r²SCAN predicts that Ba3GeSe4 (No. 123) has an energy of formation of -1.70 eV per atom.

PET-OMat-S (machine-learned potential) gives ZrHfS4 (No. 164) (remark: doubtful: it includes the strain energy of another functional's geometry) an energy of formation of -1.55 eV per atom.

LDA predicts that TaSi3C4 (P3m1) (remark: doubtful: it includes the strain energy of another functional's geometry) has an energy of formation of -0.04 eV per atom.

PBE predicts that Fe2PtPd (P4/mmm) (spins ferromagnetic) has an energy of formation of -0.15 eV per atom.

revTPSS predicts that alpha′-FeCo has an energy of formation of -0.09 eV per atom.

PBE predicts that ScYLa2O6 (No. 6) has an energy of formation of -3.42 eV per atom.

LDA predicts that Ge2Al2S5 (P-3m1) has an energy of formation of -0.79 eV per atom.

PBE predicts that HgPb5STe5 (No. 8) (remark: doubtful: it includes the strain energy of another functional's geometry) has an energy of formation of -0.29 eV per atom.

When AlN (P63mc) is measured, the formation enthalpy is -76.5 kcal/mol (298 K). PBE gives AlN (Fm-3m) an energy of formation of -1.25 eV per atom.

PBEsol predicts that Ni6PtFe (No. 123) has an energy of formation of -0.06 eV per atom.

PET-MAD-S 1.6 (machine-learned potential) predicts that Mg5S4Se (No. 160) has an energy of formation of -1.63 eV per atom.

PBE+D3(BJ) predicts that AlLiF4 (No. 166) has an energy of formation of -3.35 eV per atom.

PBEsol gives GaInAsSb (No. 25) (remark: doubtful: it includes the strain energy of another functional's geometry) an energy of formation of -0.13 eV per atom.

PBE predicts that GaPtAg2 (No. 216) has an energy of formation of -0.15 eV per atom.

rev-vdW-DF2 predicts that GeGa2Te4 (No. 166) has an energy of formation of -0.15 eV per atom.

PET-OMAD-S (machine-learned potential) predicts that Cs2CuAlCl6 (P-3m1) has an energy of formation of -1.58 eV per atom.

MS2 predicts that CrNbSe4 (P-6m2) (remark: doubtful: it includes the strain energy of another functional's geometry) has an energy of formation of -0.59 eV per atom.

revTPSS predicts that SnCd2MgO4 (No. 156) (remark: doubtful: it includes the strain energy of another functional's geometry) has an energy of formation of -1.30 eV per atom.

revPBE predicts that Pt2Ti2S7Se (No. 8) (remark: doubtful: it includes the strain energy of another functional's geometry) has an energy of formation of -0.70 eV per atom.

PET-OMAD-S (machine-learned potential) predicts that W2NbTa2C5 (No. 12) has an energy of formation of -0.33 eV per atom.

MACE-MPA-0 (machine-learned potential) predicts that Co2GeSi (P21/m) has an energy of formation of -0.38 eV per atom.

PET-OMAD-S (machine-learned potential) gives PtIrGeSi (No. 6) an energy of formation of -0.61 eV per atom.

PBE+D3 predicts that Al2B2N3P (No. 160) (remark: doubtful: it includes the strain energy of another functional's geometry) has an energy of formation of -0.62 eV per atom.

r²SCAN gives PbSn (R-3m) (started as R3m) an energy of formation of 0.16 eV per atom.